DFT results

With DFT-PBE, we obtain for Co8W3Ti (P-4m2) (using the TiNb3Co8 cell parameters) a computed band-gap energy of 0.00 eV.